Ag-Al compound Ag<sub>2</sub>Al (P-62m) by r2SCAN-L → calculated band gap E<sub>g</sub> 0.0 eV